We ran HISS on a film, in (100) orientation, of Rh3Sn4 (thickness of about 12 Å, with substitution of the outermost Rh by Co) and found that its total magnetic moment per atom is 0.34 μB/atom.

We ran GW (G0W0 from PBEsol) on rock-salt titanium carbide [Fm-3m] and found that its electronic density of states near the Fermi level (within about 0.4 eV) is 0.098 states/eV per atom.

When S substituting for Cl in Cs2PuCl6 [P-3m1] (1 in 18) is calculated with GGA-PBEsol, the unit cell dimension a is 7.373 Å, the length of lattice vector c is 6.014 Å, the mean shortest interatomic distance from the doping site is 2.389 Å and the change in cell volume per atom is -0.413 %.

We ran r²SCAN+SOC on orthorhombic palladium monosilicide(110) surface (5.8 Å thick layer) and found that its electronic density of states near the Fermi level (within about 0.2 eV) is 0.413 states/eV per atom.